Relaxed structures from a DFT study of interstitial C next to interstitial C in SiC (P63mc)

They can include metastable forms and reference structures, such as a clean host or a free molecule. Learned potentials proposed many of the starting structures, and made any amorphous part.

A periodic cell (C202Si200), relaxed in r2SCAN:
402
Lattice="15.3893 0 0 -7.6947 13.3275 0 0 0 20.1545" pbc="T T T"
Si 9.225 0.012 0.012
Si 12.303 0.003 0.002
Si 6.161 5.318 0.012
Si 1.54 7.998 -0.001
Si 4.616 7.991 0.001
Si 7.693 7.989 0.002
Si 3.072 10.665 0.001
Si 6.147 10.658 0
Si 9.222 10.651 0
Si 7.679 13.324 0
C 4.375 2.648 1.81
C 8.028 2.859 1.846
C -1.676 13.128 1.81
C 9.214 0.036 1.905
C 12.299 0.003 1.893
C -1.531 2.676 1.878
C 1.449 2.67 1.871
C 10.882 2.695 1.874
C 0.008 5.34 1.883
C 3.084 5.317 1.89
C 6.176 5.297 1.905
C -3.046 5.35 1.88
C 9.313 5.412 1.874
C -4.605 7.999 1.878
C -1.528 8 1.883
C 1.542 7.999 1.889
C 4.615 7.987 1.889
C 7.69 7.986 1.893
C -3.12 10.583 1.871
C 9.211 10.641 1.89
C -0.01 10.675 1.89
C 3.068 10.667 1.889
C 6.14 10.654 1.889
C -4.67 13.297 1.895
C 7.665 13.319 1.89
Si 5.549 1.427 2.454
Si -0.042 1.773 2.519
Si 2.912 1.762 2.517
Si 9.392 1.822 2.53
Si 12.357 1.786 2.518
Si -1.523 4.45 2.516
Si 1.53 4.44 2.516
Si 4.618 4.389 2.519
Si 10.82 4.471 2.517
Si 7.812 4.558 2.53
Si -3.065 7.119 2.516
Si 0.005 7.112 2.516
Si 3.077 7.097 2.517
Si 6.151 7.09 2.523
Si 9.263 7.144 2.518
Si -4.642 9.74 2.519
Si -1.547 9.768 2.516
Si 1.529 9.78 2.517
Si 4.604 9.767 2.52
Si 7.673 9.76 2.521
Si -3.175 12.304 2.517
Si -6.203 12.412 2.523
Si 3.059 12.445 2.523
Si 6.132 12.428 2.521
Si -0.046 12.468 2.519
C 7.022 2.278 2.665
C 6.848 2.178 4.004
C 5.627 1.473 4.317
C -0.036 1.767 4.416
C 2.927 1.75 4.416
C 9.41 1.808 4.428
C 12.364 1.779 4.416
C -1.521 4.448 4.416
C 1.536 4.436 4.415
C 4.629 4.392 4.416
C 10.818 4.47 4.42
C 7.809 4.581 4.428
C -3.064 7.122 4.416
C 0.005 7.112 4.414
C 3.079 7.097 4.414
C 6.151 7.096 4.417
C 9.261 7.154 4.416
C -4.644 9.748 4.416
C -1.547 9.775 4.415
C 1.53 9.781 4.414
C 4.604 9.767 4.415
C 7.673 9.762 4.416
C -3.177 12.323 4.416
C -6.205 12.412 4.416
C 3.064 12.442 4.417
C 6.134 12.427 4.416
C -0.038 12.476 4.416
Si 9.232 0.03 5.036
Si 12.305 0.003 5.039
Si -1.528 2.672 5.047
Si 0.01 5.338 5.04
Si 3.085 5.317 5.034
Si 6.18 5.315 5.036
Si -3.045 5.35 5.043
Si -4.606 8.004 5.047
Si -1.528 8.002 5.04
Si 1.541 7.998 5.036
Si 4.615 7.989 5.037
Si 7.693 7.991 5.039
Si 9.211 10.642 5.04
Si -0.01 10.676 5.034
Si 3.07 10.665 5.037
Si 6.14 10.654 5.039
Si -4.676 13.294 5.035
Si 7.665 13.319 5.04
Si 4.442 2.625 5.066
Si 1.467 2.662 5.052
Si 10.881 2.692 5.058
Si 8.022 2.856 5.114
Si 9.311 5.413 5.058
Si -3.118 10.603 5.052
Si -1.662 13.197 5.066
C 9.233 0.009 6.924
C 12.308 0.004 6.929
C -1.534 2.672 6.938
C 1.524 2.667 6.94
C 4.594 2.658 6.94
C 7.728 2.685 6.944
C 10.801 2.682 6.946
C -3.061 5.341 6.937
C 0.007 5.335 6.931
C 3.081 5.327 6.926
C 6.163 5.327 6.924
C 9.261 5.348 6.946
C -4.609 7.999 6.938
C -1.533 8.001 6.931
C 1.542 7.999 6.926
C 4.617 7.993 6.927
C 7.695 7.992 6.929
C -3.084 10.649 6.94
C -0.003 10.668 6.926
C 3.075 10.665 6.927
C 6.149 10.659 6.929
C 9.225 10.655 6.93
C -4.634 13.319 6.927
C -1.558 13.313 6.94
C 7.683 13.325 6.93
Si 7.691 0.888 7.541
Si 6.153 3.553 7.541
Si 1.527 0.886 7.561
Si 4.599 0.879 7.564
Si 10.775 0.897 7.561
Si 13.846 0.892 7.562
Si -0.002 3.56 7.572
Si 3.065 3.555 7.572
Si 9.267 3.574 7.591
Si 12.33 3.567 7.577
Si -1.527 6.227 7.565
Si 1.545 6.222 7.558
Si 4.62 6.216 7.555
Si 7.703 6.219 7.561
Si 10.792 6.23 7.577
Si -3.074 8.882 7.572
Si 0.005 8.89 7.558
Si 3.08 8.887 7.557
Si 6.155 8.882 7.558
Si 9.234 8.881 7.562
Si -4.625 11.542 7.561
Si -1.545 11.54 7.572
Si 7.688 11.547 7.559
Si 1.537 11.556 7.555
Si 4.613 11.552 7.558
C 7.69 0.891 9.443
C 6.155 3.55 9.443
C 1.534 0.888 9.457
C 4.609 0.885 9.457
C 10.771 0.893 9.456
C 13.848 0.891 9.457
C 0 3.558 9.463
C 3.073 3.555 9.462
C 9.243 3.56 9.472
C 12.318 3.561 9.468
C -1.533 6.224 9.46
C 1.543 6.222 9.454
C 4.619 6.218 9.452
C 7.697 6.217 9.456
C 10.781 6.223 9.468
C -3.075 8.884 9.463
C 0.003 8.888 9.454
C 3.08 8.887 9.453
C 6.156 8.884 9.454
C 9.234 8.882 9.457
C -4.621 11.548 9.457
C -1.541 11.547 9.462
C 7.691 11.549 9.455
C 1.538 11.554 9.452
C 4.615 11.552 9.454
Si 6.153 0 10.075
Si 9.231 0.004 10.073
Si 12.309 0.001 10.079
Si 15.385 -0.001 10.078
Si -1.537 2.667 10.085
Si 1.536 2.665 10.082
Si 4.615 2.664 10.075
Si 7.694 2.666 10.074
Si 10.78 2.668 10.087
Si -3.07 5.336 10.087
Si 0.004 5.335 10.081
Si 3.079 5.332 10.079
Si 6.157 5.328 10.073
Si 9.239 5.337 10.087
Si -4.615 7.999 10.085
Si -1.534 7.999 10.081
Si 1.541 7.999 10.076
Si 4.618 7.996 10.076
Si 7.694 7.995 10.079
Si -3.08 10.661 10.082
Si 0.001 10.663 10.079
Si 3.077 10.664 10.076
Si 6.153 10.661 10.077
Si 9.23 10.66 10.078
Si -4.623 13.325 10.08
C 3.075 -0.001 11.968
C 6.155 0.001 11.965
C 9.231 0.002 11.964
C 12.309 0 11.967
C -1.538 2.665 11.971
C 1.538 2.664 11.969
C 4.617 2.665 11.965
C 7.694 2.666 11.964
C 10.774 2.666 11.972
C -3.075 5.334 11.972
C 0.002 5.333 11.968
C 3.079 5.332 11.967
C 6.156 5.329 11.964
C 9.234 5.333 11.972
C -4.617 7.998 11.971
C -1.537 7.999 11.968
C 1.54 7.998 11.965
C 4.617 7.996 11.965
C 7.693 7.996 11.967
C -3.08 10.663 11.969
C 0.001 10.664 11.967
C 3.077 10.663 11.965
C 6.153 10.661 11.966
C 9.23 10.661 11.967
C 7.692 13.326 11.967
Si -0.001 1.775 12.597
Si 3.078 1.776 12.596
Si 6.156 1.778 12.596
Si 9.233 1.778 12.598
Si 12.312 1.776 12.599
Si -1.536 4.443 12.599
Si 1.54 4.443 12.597
Si 4.617 4.442 12.596
Si 7.694 4.442 12.598
Si 10.775 4.444 12.6
Si -3.076 7.111 12.599
Si 0.002 7.11 12.597
Si 3.078 7.109 12.596
Si 6.155 7.106 12.597
Si 9.233 7.11 12.599
Si -4.62 9.775 12.597
Si -1.539 9.775 12.597
Si 1.539 9.774 12.596
Si 4.615 9.773 12.597
Si 7.691 9.773 12.597
Si -6.159 12.438 12.597
Si -3.079 12.44 12.596
Si -0.001 12.441 12.596
Si 3.075 12.44 12.597
Si 6.153 12.438 12.597
C -0.002 1.774 14.49
C 3.077 1.776 14.491
C 6.156 1.778 14.493
C 9.232 1.778 14.494
C 12.312 1.776 14.491
C -1.537 4.443 14.491
C 1.54 4.442 14.49
C 4.617 4.442 14.491
C 7.694 4.442 14.494
C 10.774 4.444 14.492
C -3.077 7.111 14.491
C 0.001 7.109 14.49
C 3.077 7.109 14.49
C 6.154 7.105 14.494
C 9.232 7.11 14.491
C -4.621 9.775 14.49
C -1.54 9.776 14.49
C 1.539 9.774 14.49
C 4.614 9.773 14.493
C 7.691 9.772 14.493
C -6.16 12.437 14.491
C -3.08 12.44 14.491
C -0.001 12.441 14.491
C 3.074 12.44 14.494
C 6.152 12.437 14.493
Si 6.155 0.001 15.115
Si 9.23 0.002 15.119
Si 12.308 0 15.116
Si -1.539 2.664 15.111
Si 1.536 2.663 15.109
Si 4.616 2.665 15.115
Si 7.694 2.666 15.12
Si 10.774 2.666 15.112
Si -3.076 5.333 15.111
Si 0.002 5.332 15.112
Si 3.078 5.333 15.111
Si 6.155 5.328 15.119
Si 9.234 5.333 15.112
Si -4.618 7.998 15.111
Si -1.537 7.999 15.112
Si 1.539 7.998 15.114
Si 4.615 7.995 15.117
Si 7.692 7.995 15.116
Si -3.082 10.662 15.109
Si 0.001 10.662 15.111
Si 3.075 10.663 15.117
Si 6.152 10.661 15.117
Si 9.229 10.66 15.114
Si -4.622 13.325 15.111
Si 7.69 13.326 15.114
C 9.228 0.004 17.011
C 12.307 0 17.005
C -1.539 2.664 16.997
C 1.532 2.662 16.994
C 4.613 2.664 17.005
C 7.696 2.667 17.013
C 10.777 2.666 16.997
C -3.073 5.334 16.996
C 0.003 5.333 16.998
C 3.078 5.334 16.997
C 6.156 5.325 17.011
C 9.236 5.336 16.997
C -4.618 7.998 16.997
C -1.536 7.999 16.998
C 1.54 7.998 17.003
C 4.616 7.994 17.007
C 7.692 7.993 17.005
C -3.085 10.659 16.994
C 0.002 10.661 16.997
C 3.074 10.663 17.007
C 6.151 10.66 17.006
C 9.227 10.659 17.003
C -4.627 13.323 16.998
C -1.542 13.326 17.005
C 7.688 13.325 17.003
Si 1.531 0.886 17.63
Si 4.604 0.882 17.623
Si 7.688 0.891 17.648
Si 10.769 0.892 17.637
Si 13.845 0.889 17.633
Si 6.154 3.548 17.648
Si -0.004 3.556 17.625
Si 3.065 3.558 17.618
Si 9.246 3.562 17.625
Si 12.316 3.559 17.625
Si -1.535 6.223 17.628
Si 1.541 6.221 17.632
Si 4.618 6.216 17.638
Si 7.696 6.216 17.637
Si 10.778 6.222 17.625
Si -3.078 8.882 17.625
Si 0.002 8.887 17.632
Si 3.077 8.885 17.636
Si 6.154 8.882 17.637
Si 9.231 8.881 17.633
Si -4.623 11.546 17.63
Si -1.543 11.538 17.618
Si 7.689 11.548 17.635
Si 1.535 11.554 17.638
Si 4.613 11.551 17.637
C 1.523 0.885 19.528
C 4.59 0.874 19.513
C 10.767 0.897 19.534
C 13.842 0.891 19.529
C -0.008 3.561 19.515
C 3.049 3.561 19.498
C 9.266 3.573 19.507
C 12.326 3.566 19.514
C -1.529 6.226 19.521
C 1.543 6.223 19.528
C 4.621 6.211 19.536
C 7.699 6.212 19.534
C 10.789 6.227 19.514
C -3.077 8.876 19.515
C 0.004 8.888 19.528
C 3.079 8.886 19.532
C 6.154 8.88 19.532
C 9.231 8.877 19.529
C -4.628 11.539 19.528
C -1.548 11.523 19.498
C 7.686 11.546 19.532
C 1.533 11.559 19.536
C 4.611 11.552 19.532
C 7.675 0.892 19.559
C 6.148 3.536 19.559
Si -1.538 2.672 20.146
Si 1.515 2.668 20.139
Si 4.563 2.656 20.115
Si 7.742 2.693 20.149
Si 10.8 2.68 20.146
Si -3.064 5.34 20.144
Si 0.004 5.335 20.147
Si 9.259 5.349 20.146
Si -4.611 7.995 20.146
Si -1.534 7.999 20.147
Si -3.089 10.641 20.139
Si -1.575 13.287 20.115
Si 3.076 5.326 20.152
Si -0.006 10.664 20.152
Si -4.641 13.314 20.15
